Calculations on TiWSn4 (space group Fdd2) with DFT (PBE) (remark: doubtful: it includes the strain energy of another functional's geometry) yield an enthalpy of formation of 0.00 eV/atom.
With DFT (r2SCAN), we obtain for Ti3Ta3C4Si2 (space group P3m1) (remark: doubtful: it includes the strain energy of another functional's geometry) an enthalpy of formation of -0.79 eV/atom.
Calculations on Ti7C2N5 (space group C2/m) (C2/m-type order, 43% pairs of dissimilar atoms) with DFT (r2SCAN) (remark: doubtful: it includes the strain energy of another functional's geometry) yield an enthalpy of formation of -1.74 eV/atom.
Calculations on TlAl (space group Cmmm) with DFT (r2SCAN) (remark: doubtful: it includes the strain energy of another functional's geometry) yield an enthalpy of formation of 0.39 eV/atom.
With DFT (PBEsol), we obtain for ordered Zr0.75Hf0.25O2 (space group P-43m) an enthalpy of formation of -3.56 eV/atom.
With DFT (LDA), we obtain for Fe7Si4 (space group P-6m2) (remark: doubtful: it includes the strain energy of another functional's geometry) an enthalpy of formation of -0.37 eV/atom.
Calculations on BVSi2 (space group R3m) with DFT (PBEsol) (remark: doubtful: it includes the strain energy of another functional's geometry) yield an enthalpy of formation of 0.06 eV/atom.
With DFT (LDA), we obtain for Ti4V2CN (space group P-3m1) an enthalpy of formation of -0.68 eV/atom.